Simulation summary

tetragonal RuFeSr₃O₇ (space group I4mm, No. 107) / r²SCAN+U / Pugh's ductility index (B/G) 1.80 / speed of longitudinal sound waves 6.24 km s⁻¹ / vt 3.53 km s⁻¹ / average sound velocity 3.92 km s⁻¹ / Debye temperature TD 495 K / κph,min 1.3 W m-1 K-1